Computed values

Task: estimate the r2SCAN meta-GGA result for a Zn$_\text{Ag}$ center in CrAg$_3$Se$_4$ [P$\bar{4}$3m, No. 215] (site fraction 1/12).
Answer: lattice parameter along the a axis 6.177 Å, mean dopant–neighbour distance over the 4 closest atoms 2.444 Å and ΔV/V (per-atom volumes) -1.593 %

Task: estimate the r2SCAN meta-GGA result for a Zr$_\text{Ru}$ center in Ru$_2$B$_3$ [P6$_3$/mmc, No. 194] (site fraction 1/16).
Answer: lattice parameter along the a axis 2.915 Å, cell length c 12.99 Å, mean dopant–neighbour distance over the 7 closest atoms 2.320 Å and ΔV/V (per-atom volumes) 1.942 %

Task: estimate the GGA-PBEsol result for an Ir$_\text{Ge}$ center in MnCoGe [P6$_3$/mmc, No. 194] (site fraction 1/12).
Answer: lattice parameter along the a axis 4.025 Å, cell length c 4.999 Å, mean dopant–neighbour distance over the 11 closest atoms 2.514 Å and ΔV/V (per-atom volumes) -0.243 %

Q: What does r2SCAN meta-GGA give for Ge substituting for In in In2AlN2As [Imm2] (1 in 10)?
A: The lattice parameter along the a axis is 3.691 Å, the lattice parameter b is 10.56 Å, the cell length c is 5.235 Å, the mean dopant–neighbour distance over the 3 closest atoms is 1.947 Å and the ΔV/V (per-atom volumes) is -1.244 %.